Calculated properties

Zn4SeS3 in P-43m, #215, Y on the Zn site, atomically ordered alloy by r²SCAN with HSE06 band edges (remark: a charge may not be stable; a further charge may be stable; this method missed its lab check) => lowest stable charge -1 e
2H-tungsten(IV) sulfide, B interstitial by HSE (remark: a lower state may be missing; a charge may not be stable; a further charge may be stable; this method missed its lab check) => lowest stable charge -1 e